Formula  Space group  System  Theory  Remark  Midgap formation energy [eV]
NiAs-type BaO  -  Sr_Ba defect, in the growth environment that most promotes this defect  r2SCAN with HSE06 band edges  -  0.16
MgGa2GeN4  I-42m  Mg on Ga's site, in the growth that favours it most  r2SCAN with HSE06 band edges  further charges may be stable  0.92
orthorhombic F6SrZr  Cmme, orthorhombic  S_F defect, 8m site (0, 0.08, 0.15), most favorable growth conditions for the defect  r2SCAN with HSE06 band edges  further charges may be stable  2.84
tetragonal LiO2Sc  I41/amd, tetragonal  Sc_Li defect, in the growth environment that most promotes this defect  r2SCAN with HSE06 band edges  further charges may be stable  -2.91
rhombohedral GaInO4Zn  R3m, rhombohedral  Li_Ga defect, in the growth environment that most promotes this defect  r2SCAN with HSE06 band edges  -  2.41
SrLaAgSe2S  Cmcm  S vacancy, in the growth that favours it most  r2SCAN+rVV10 with HSE06 band edges  further charges may be stable  2.91
trigonal Mg2Na14Te9  P-3, trigonal  Al_Mg defect, in the growth environment that most promotes this defect  r2SCAN+rVV10 with HSE06 band edges  further charges may be stable  0.17
orthorhombic AlSb3Sr3  Cmce, orthorhombic  H_i defect, in the growth environment that most promotes this defect  r2SCAN+rVV10 with HSE06 band edges  -  1.33